Calculated properties

optB86b-vdW predicts that AsPRh2Ti2 [P-4m2] has an enthalpy of formation of -0.91 eV per atom.

DFT-HSE06 predicts that CaLaO6Ti2 [R32] has an enthalpy of formation of -3.31 eV per atom.

DFT-PBEsol gives Ag5SbY [P4/mmm] an enthalpy of formation of 0.01 eV per atom.

revTPSS predicts that YAg4Ga [F-43m] (remark: doubtful: it includes the strain energy of another functional's geometry) has an enthalpy of formation of -0.18 eV per atom.

DFT (LDA) gives SrCaRu4P4 [Cmmm] an enthalpy of formation of -0.97 eV per atom.

DFT-PBEsol predicts that ZnSnO3 (zinc tin trioxide) [C2/m] has an enthalpy of formation of -1.59 eV per atom.

DFT-PBEsol gives AsBaISe2Sr3 [Pm] an enthalpy of formation of -1.75 eV per atom.

DFT-PBEsol predicts that BiLaLi2S2Se2 [P2/m] has an enthalpy of formation of -1.25 eV per atom.